Computed values

formula; symmetry; system; theory; remark; result
CoNi2Si6; P-3m1; -; LDA; -; density of states within about 0.2 eV of the Fermi energy 0.199 states/eV per atom
rhombohedral Cd2SeTe; #160; -; r2SCAN; without LO-TO splitting; highest Γ-point phonon frequency 173 cm⁻¹
SnSi3; P-4m2; on the lattice of GeSi3; PBEsol; -; softest optical mode frequency at q = 0 (negative if unstable) 33.75 cm⁻¹
CdZnTe2; P3m1; +1.5% biaxial strain in the (0001) plane; bond-order (force field); -; mean atomic volume 31.3 Å³ per atom